Simulation summary

tolbachite (copper(II) chloride) by r2SCAN+rVV10 → density 3.51 g/cm³, energy above competing phases -159 meV/atom, cohesive energy 3.06 eV/atom; vs experiment: density = 3.39 g/cm³ (293 to 298 K), cohesive energy = 2.85 eV per atom (heats of formation)
ZrHf₂ (P6/mmm, hexagonal) by r²SCAN → volume 22.6 Å³/atom
iron borate (P6₃22, hexagonal) by r²SCAN → density 4.18 g/cm³, energy above competing phases 66 meV/atom, cohesive energy 5.92 eV/atom; vs experiment: FeBO3 (trigonal, R-3c): density = 4.28 g/cm³ (298 K, X-ray density)
lead titanate (Pm-3m, cubic) by DFT-LDA → density 8.59 g/cm³; vs experiment: PbTiO3 (macedonite, tetragonal perovskite, P4mm): density = 7.82 g/cm³
Sr₂SbF (Pmmn, orthorhombic) by r²SCAN → density 4.35 g/cm³, cohesive energy 4.07 eV/atom
K₃RbO₂ (P4₂/mcm, tetragonal) by r²SCAN → density 2.88 g/cm³, energy above competing phases 8 meV/atom, cohesive energy 2.63 eV/atom
Ni₂SeS₅ (P2₁, monoclinic) by GGA-PBE → net magnetic moment 0.00 μB/atom
Zn2Ni3F12 (R-3) by r2SCAN+U (remark: the magnetic order is undecided) → largest atomic moment 1.74 μB, magnetisation 0.24 T, lead of parallel spins over the best other order 0.0 meV per magnetic atom